Calculations on Sr3CdO4 (space group Pm-3m) with r2SCAN meta-GGA yield a shear modulus of 60 GPa and a Young's modulus of 150 GPa.